DFT results

At the PBEsol level, diffusion of Ru along the Σ11 (113)[1$\bar{1}$0] symmetric tilt GB in fcc Rh (remark: the same calculation in r2SCAN missed its lab check; not relaxed in its magnetic state) shows a segregation energy from its most stable site in bulk Rh (negative if bound) of -0.01 eV.